Computed values

Within learned potential, on a structure that it relaxed and DFT didn't, the (0001) surface of Li2Fe3Ni18B6 in R-3m is found to have an OH adsorption energy E_ads by machine-learned force field (MLFF-optimised geometry, not re-optimised with DFT) of -0.83 eV.